Crystal & Symmetry & System & Functional & Result \\
\hline
C18H8N4S2 & C2/m & - & r2SCAN+D3(BJ) & average volume per atom 10.5 Å3/atom \\
Ge2 Ni1 Pd2 Si1 Ti3 & Amm2 & - & DFT (r2SCAN) & enthalpy of formation -0.75 eV atom⁻¹ \\
Al1 In1 Te3 & R3m & - & r2SCAN+D3(BJ) & average volume per atom 31.6 Å3/atom \\
Bi1 Ge1 Sc1 Te4 & - & 2D form & DFT (r2SCAN) & theoretical energy gap 1.04 eV \\
Hf1 Pt1 S3 Se3 Zr1 & Cm & - & PET-OMAD-S+D3(BJ) (machine-learned potential) & Hill shear modulus 30.59 GPa; E_Hill 76.32 GPa; Hill-averaged Poisson ratio 0.248 \\
BaPrAlO4 & Cmcm & - & DFT (PBEsol) & net spin moment 0.29 μB/atom \\
Co3Si & Pm-3m & spins alternating (111) planes & hybrid DFT (HSE06) & net spin moment 0.00 μB/atom \\
Mg2SnSi2O8 & C2/m & - & evGW0@r2SCAN & theoretical energy gap 6.55 eV \\
Cl1 H3 Li1 N1 & P2₁ & - & r2SCAN+D3(BJ) & average volume per atom 11.2 Å3/atom \\
In2 Se8 Zn5 & I4̄m2 & - & DFT (r2SCAN) & enthalpy of formation -0.79 eV atom⁻¹ \\
Au1 Ta2 & C2/m & at the lattice parameters of V₂Au & HISS & density of states within about 0.2 eV of the Fermi energy 0.500 states/eV per atom \\
Cd2 Se1 Te1 & P3m1 & - & DFT (r2SCAN) & isotropic aggregate V_S 1.588 km/s; elastic Debye temperature θ_D 167.6 K \\
C10H8N2 & P21/c & at 4.5 GPa & HSE06+BSE & binding energy E_b of the lowest-energy direct exciton 0.850 eV; excitation energy of the lowest-lying bright excitonic state 2.962 eV; n at 589 nm including e–h interaction 2.090 \\
Ag1 Au6 Nb1 & C2/m & - & DFT (PBEsol) & average volume per atom 17.1 Å3/atom \\
In4 S2 Se1 Te1 & P1 & Cm chemical order, 30% hetero-pairs & rev-vdW-DF2 & energy measured from that of the Cm ordering with an unlike-pair fraction of 50% 7.597 meV per atom \\
Bi1 Br1 Ca4 Te2 & I4/mmm & - & DFT (PBEsol) & theoretical energy gap 0.94 eV \\